Calculated properties

compound & case & functional & remark & result \\
\hline
adsorbate-free amorphous HfO2 & reaction [C6H7N]* + HfCl4 → [C6H7N]·HfCl4* at a full inhibitor layer of aniline (bound by aniline → C6H6N* + H*; 1.7 per nm²), slab cell with a surface area of 1.19 nm² & rev-vdW-DF2//r2SCAN+rVV10 & not checked against measurements; an unconfirmed saddle; one patch of a glass that a learned potential made & saddle-point energy relative to the isolated reactants -0.67 eV; E_a from the adsorbed state 1.21 eV \\
methylated a-SiO2 representing SiOCH, with surface densities of 2.8 nm⁻² for Si-CH3 and 1.4 nm⁻² for OH & reaction O-H* + Ir(MeCp)(chd) → O-Ir(chd)* + MeCpH (Ir(MeCp)(chd) = (1,3-cyclohexadiene)(methylcyclopentadienyl)iridium), surface cell area 1.45 nm², p = 10 Pa & transition-state theory on rev-vdW-DF2//r2SCAN+rVV10 & this method missed its lab check on sticking probabilities; one patch of a glass that a learned potential made; the slab may have a lower form & Arrhenius E_a of the reaction from the adsorbed state at 250 °C 1.33 eV; common logarithm of the forward reaction rate coefficient (per second, from the adsorbed state) at 250 °C -0.1; log10 of the rate constant of the reverse reaction in s⁻¹ at 250 °C 7.4; log10 γ (γ = reaction probability per collision) at 250 °C -12.7 \\
bare W(110) & reaction HfCp(OMe)3 → C8H13HfO3* + H* (by C-H scission; HfCp(OMe)3 = (cyclopentadienyl)trimethoxohafnium) at a full inhibitor layer of aniline (bound by aniline → C6H6N* + ½ H2; 2.7 per nm²), less one molecule per cell,, 1.48 nm² cell & rev-vdW-DF2//r2SCAN+rVV10 & not checked against measurements; other bonds change too & final-state energy with products adsorbed, relative to reactants at infinite separation -2.68 eV \\
clean (0001) surface of ruthenium & tricarbonyl(trimethylenemethane)ruthenium adsorbed on a full inhibitor layer of diethyl disulfide (bound by Et2S2 → 2 C2H5S*; 2.5 per nm²), less one molecule per cell,, surface cell area 1.57 nm², p = 10 Pa & transition-state theory on optB88-vdW//r2SCAN+rVV10 & not checked against measurements; with estimated vibrations & log10 of the equilibrium fractional coverage by the intact molecule at 250 °C, ignoring reactions -0.4 \\